Simulation summary

Calculations on Ag2 Ge1 Mg1 Te4 (I-4) (under biaxial strain of -2.4% in the (001) plane) with HSE06@PBE (remark: doubtful: the step to a band edge, which was taken from another method's bands, may not hold here) yield a computed direct gap Eg,dir of 0.969 eV.
With HSE06, we obtain for Se1 Sn2 Te1 (P2_1/m) a computed direct gap Eg,dir of 1.002 eV.